- Co4Si (I4/m), uniaxially strained by -1.5% along [001]: DFT-PBEsol calculated band gap 0.0 eV
- Al3GaN2As2 (Amm2): DFT (LDA) formation energy -0.6 eV atom⁻¹
- Ag4Cu4BiSb3 (P-43m): PBEsol+D3(BJ) DOS near EF (about ±0.4 eV) 0.369 states/eV per atom
- GaInSb2Te6 (Imm2): SevenNet-l3i5 (machine-learned potential) V/N 31 Å^3/atom
- SeO2 (Pmc21), +2% uniaxial strain along [010]: rVV10 (remark: doubtful: it relaxed to a cell whose proportions differ from the given one's by over 8%) calculated minimum direct band gap 3.505 eV
- BaAu2GaGe (I-4m2): SevenNet-0 (machine-learned potential) V/N 24 Å^3/atom
- CaSn2Te3 (P-3m1): PET-OMat-S (machine-learned potential) elastic stiffness c44 35.20 GPa, ν (Hill average) 0.256, polycrystalline longitudinal sound velocity 3.541 km/s, transverse elastic wave velocity in the polycrystal 2.028 km/s, Debye temperature derived from elastic moduli 208.7 K
- LiZnAsO4 (I-4), constrained to the LiZnPO4 lattice: hybrid DFT (HSE06) (remark: doubtful: two programs disagree under PBEsol) mean bond length between the As site and its 4 nearest neighbours 1.677 angstrom
- ordered RuGe0.4Si0.6 (P4/mmm): PET-OMAD-S (machine-learned potential) V/N 13 Å^3/atom
- Be2SnGeSb2As2 (C2): hybrid DFT (HSE06) CBM effective mass 0.19 m_e
- ordered Hf0.5Zr0.5Cu (P4mm): hybrid DFT (HSE06) bulk modulus B0 121 GPa
- ZrNb2Al (P4/mmm): DFT-PBEsol lowest zone-centre optic mode frequency (negative when imaginary) 121.8 cm-1, phonon contribution to the basal-plane electrical resistivity at 300 K 40.22 micro-ohm cm, phonon-limited electrical resistivity ρc at 300 K 47.15 micro-ohm cm, electron-phonon coupling strength λ 0.821, electron mean free path (EMFP) at 300 K 2.567 nm